| Crystal | Symmetry | Method | 300 K effective moment of the f-block ion in the free-ion limit [μB] |
|---|---|---|---|
| barium thulium sulfide (Ba₃Tm₂S₆) | R3̄c, no. 167 | the free ion's multiplets | 7.6 |
| radium praseodymium oxide (Ra₃Pr₄O₉) | R3, no. 146 | the free ion's multiplets | 3.6 |
| CmTa₄C₅ | C2/m, no. 12 | the free ion's multiplets | 7.7 |
| NbEuLi₂O₂N₂ | Fmm2, no. 42 | the free ion's multiplets | 3.1 |
| intermetallic La₃SmAl₂ | Pmc2₁, no. 26 | the free ion's multiplets | 1.6 |
| barium terbium silver sulfide (BaTbAgS₃) | C2/m, no. 12 | the free ion's multiplets | 9.7 |
| europium tantalum oxide (EuTaO₄) | I4₁/a, no. 88 | the free ion's multiplets | 3.1 |
| ZrU₃N₄S₂ | P3̄m1, no. 164 | the free ion's multiplets | 3.7 |
| intermetallic Sm₃Bi₂ | I4/mmm, no. 139 | the free ion's multiplets | 1.6 |
| intermetallic Sm₅CuBi₃ | Pnma, no. 62 | the free ion's multiplets | 1.6 |
| potassium ytterbium oxide (KYbO₂) | P6₃/mmc, no. 194 | the free ion's multiplets | 4.5 |